{"formula": "CuAl2-type Ta2Ni", "case": "gallium dopant on a nickel site, 1 in every 8 substituted", "xc": "DFT (r2SCAN)", "DOS within ~0.4 eV of E_F [states/eV per atom]": 0.822}
{"formula": "Ru2B3", "sg": "P63/mmc, No. 194", "case": "tantalum dopant on a ruthenium site, 1 in every 16 substituted", "xc": "hybrid DFT (HSE06)", "DOS within ~0.4 eV of E_F [states/eV per atom]": 0.163}
{"formula": "MgAg5Zn", "sg": "P4/mmm", "case": "neutral Mg interstitial, 28-atom cell", "xc": "N12", "DOS within ~0.4 eV of E_F [states/eV per atom]": 0.297}
{"formula": "SrNbO3", "sg": "R-3c", "xc": "DFT (PBEsol)", "remark": "doubtful", "DOS within ~0.4 eV of E_F [states/eV per atom]": 0.293}
{"formula": "Zr2CuAs4", "sg": "P-4m2, No. 115", "case": "neutral krypton at an interstitial site, calculated in a cell of 28 atoms", "xc": "DFT (PBEsol)", "DOS within ~0.4 eV of E_F [states/eV per atom]": 0.310}
{"formula": "VMoMnFeAl", "sg": "R3m, No. 160", "case": "gallium dopant on an aluminum site, 1 in every 7 substituted", "xc": "DFT (PBEsol)", "DOS within ~0.4 eV of E_F [states/eV per atom]": 0.648}
{"formula": "ZrNb2Si2C5", "sg": "P3m1, No. 156", "case": "arsenic dopant on a carbon site (next to 4 Nb), 1 in every 20 substituted", "xc": "WC", "DOS within ~0.4 eV of E_F [states/eV per atom]": 0.259}
{"formula": "BaSr3Pd", "sg": "Pm-3m, No. 221", "case": "rubidium dopant on a barium site, 1 in every 8 substituted", "xc": "r2SCAN+SOC", "DOS within ~0.4 eV of E_F [states/eV per atom]": 0.832}
{"formula": "Y2RuPt3Ga4", "sg": "P-4m2, No. 115", "case": "neutral ruthenium-on-platinum antisite (5-fold site), calculated in a cell of 40 atoms", "xc": "hybrid DFT (HSE06)", "DOS within ~0.4 eV of E_F [states/eV per atom]": 0.396}
{"formula": "Ni5GaSe8", "sg": "I-4m2, No. 119", "xc": "optB88-vdW", "DOS within ~0.4 eV of E_F [states/eV per atom]": 0.626}
{"formula": "NiAu2In", "sg": "P4/mmm", "case": "neutral Ni-on-In antisite, 32-atom cell", "xc": "DFT (r2SCAN)", "DOS within ~0.4 eV of E_F [states/eV per atom]": 0.500}
{"formula": "YZr3Al8", "sg": "P3m1, No. 156", "case": "titanium dopant on a zirconium site (next to 12 Al, 3 Y and 1 Zr), 11.1% Ti-doped", "xc": "DFT (PBEsol)", "DOS within ~0.4 eV of E_F [states/eV per atom]": 0.439}
{"formula": "Ti3Al3Si2C4", "sg": "P-3m1", "case": "neutral Ti-on-Al antisite (6-fold site), 48-atom cell", "xc": "WC", "DOS within ~0.4 eV of E_F [states/eV per atom]": 0.241}
{"formula": "La3Al2I2", "sg": "P-1, No. 2", "case": "silicon dopant on an aluminum site (3-fold site), 1 in every 8 substituted", "xc": "DFT-LDA", "DOS within ~0.4 eV of E_F [states/eV per atom]": 0.621}
{"formula": "IrAl3", "sg": "P63/mmc, No. 194", "case": "indium dopant on an aluminum site (3-fold site), 16.7% In-doped", "xc": "DFT (r2SCAN)", "DOS within ~0.4 eV of E_F [states/eV per atom]": 0.216}
{"formula": "ScPd6Bi", "sg": "P4/mmm, No. 123", "xc": "DFT (r2SCAN)", "DOS within ~0.4 eV of E_F [states/eV per atom]": 0.382}